## Al2PAs (space group R3m)
WC results
elastic stiffness constant C<sub>33</sub>: 150.8 GPa
elastic stiffness constant C<sub>44</sub>: 37.26 GPa
VRH Poisson's ratio: 0.269
empirical-model Hv: 6.382 GPa
longitudinal wave speed c<sub>L</sub> in a polycrystal: 6.653 km/s
S-wave velocity of the polycrystalline material: 3.742 km/s